DFT results

compound, symmetry, method, net magnetization [Bohr magnetons per atom]
MgO2, P-6m2, r²SCAN, 0.00